thermal ALD of WSi2 on Si-terminated tetragonal WSi2(112) using W(C6H6)2 and then SiH2I2, doses: 10 Pa for 2 s then 100 Pa for 10 s, with 5 s purges
functional: a mean-field microkinetic model on optB88-vdW//rev-vdW-DF2 (worse than guessing on published processes)
remark: this model missed its lab check; the model has no sink for the precursor's carbon, so any that stays limits growth; some by-products' volatility is assumed; saturation is unsure, as dense layers rebuild the surface; no growth of WSi2, with solid SiC favoured; that may be false, as this functional puts deposition too far uphill
net Si growth per cycle (300 °C): 0.00 atoms/nm²
net W growth per cycle (300 °C): 0.00 atoms/nm²
net Si growth per cycle (400 °C): 0.00 atoms/nm²
net W growth per cycle (400 °C): 0.00 atoms/nm²

three-step thermal ALD of TaSi2 with TaCl5, SiCl4 and H2 pulses, in that order, on Si-terminated TaSi2(10-12), doses: 10 Pa for 2 s then 100 Pa for 10 s then 100 Pa for 10 s, with 5 s purges
functional: a mean-field microkinetic model on r2SCAN+rVV10//rev-vdW-DF2 (worse than guessing on published processes)
remark: this model missed its lab check; some by-products' volatility is assumed; etching; that may be false, as this functional puts deposition too far uphill
net Si growth per cycle (400 °C): -1.7 atoms/nm²
net Ta growth per cycle (400 °C): -0.86 atoms/nm²

Ti(CH3CH(CH3)O)4/SiH2I2 thermal ALD process for TiSi2 on Si-terminated TiSi2(111) (C54 phase), doses: 10 Pa for 2 s then 100 Pa for 10 s, with 5 s purges
functional: a mean-field microkinetic model on optB88-vdW//rev-vdW-DF2 (worse than guessing on published processes)
remark: this model missed its lab check; the model has no sink for the precursor's carbon, so any that stays limits growth; saturation is unsure, as dense layers rebuild the surface; no growth of TiSi2, with solid SiC favoured; that may be false, as this functional puts deposition too far uphill
net Si growth per cycle (200 °C): 0.00 atoms/nm²
net Ti growth per cycle (200 °C): 0.00 atoms/nm²
net Si growth per cycle (300 °C): 0.00 atoms/nm²
net Ti growth per cycle (300 °C): 0.00 atoms/nm²
net Si growth per cycle (400 °C): 0.00 atoms/nm²
net Ti growth per cycle (400 °C): 0.00 atoms/nm²

thermal TiSi ALD cycle TiCl4/purge/Si3H8/purge on Si-terminated TiSi(210) (axes b < c < a), doses: 10 Pa for 2 s then 100 Pa for 10 s, with 5 s purges
functional: a mean-field microkinetic model on RPBE//rev-vdW-DF2 (worse than guessing on published processes)
remark: this model missed its lab check; some by-products' volatility is assumed; no growth of TiSi; that may be false, as this functional puts deposition too far uphill; the amount may depend on the film's assumed reach
net Si growth per cycle (400 °C): 0.00 atoms/nm²
net Ti growth per cycle (400 °C): 0.00 atoms/nm²